{"formula": "La2AgGa2", "sg": "P4/mbm", "case": "(100) surface, 14.2 Å film", "xc": "r2SCAN", "surface energy per unit area [J/m^2]": 1.02}